Task: estimate the r2SCAN+rVV10 result for the reaction W-O + HCl → W-Cl + H-O of one molecule with one W-O bond in a-WO3 (at one 1.7 Å bond picked for a low transition state, with the attacked W bonded to 5 O, and the leaving O to 1 W, before the molecule comes) (remark: a learned potential made the glass; its cells are open ones, with large voids).
Answer: Bader charge of the attacked W 2.98 e and Bader charge of the leaving O -0.80 e